Simulation summary

| compound | space group | case | method | result |
|---|---|---|---|---|
| Ir2Si3Te3 | R-3, no. 148 | - | a learned potential, Reuss's bound at 300 K, on a structure that the potential relaxed and DFT didn't | Reuss bulk modulus at 300 K by a learned potential 122.0 GPa |
| AlAs7 | P2_13, no. 198 | - | r2SCAN+rVV10 | net magnetic moment 0.00 μB/atom |
| orthorhombic GeS(1 0 2) surface | Pnma, no. 62 | - | r2SCAN+D4 | surface energy 0.28 J/m2 |
| SbSiSe3 | P21/c | (001) surface | r2SCAN+rVV10 | surface energy 0.24 J/m2 |
| CoCr(BO3)2 | P2/c, no. 13 | - | r2SCAN+U | largest atomic moment 2.43 μB; magnetisation 0.00 T; lead of parallel spins over the best other order -4 meV per magnetic atom |
| CuAgAsP3 | P21/c | temperature: 600, bands: hse06, carriers: electrons, doping: 19 | strained cells' stresses (r2SCAN+rVV10) | longitudinal modulus, as AMSET was given it 142 GPa |
| Zr3AlC3 | P6_3/mmc, no. 194 | - | r²SCAN | resistivity at 300 K of a square wire 8 nm wide in r2SCAN 34.4 μΩ cm |
| BiAsSe2S | R3m, no. 160 | - | rev-vdW-DF2 | density 6.30 g/cm³; energy above competing phases 32 meV/atom |